Computed values

1. P at the Σ = 9 (114)[1-10] symmetric tilt grain boundary in bcc Mo, substituting for Mo, 2.37 solute atoms per nm²: r2SCAN meta-GGA shortest P-Mo distance 2.46 Å, Bader charge of the P solute -1.20 e, expansion normal to the boundary, relative to the clean one -0.16 Å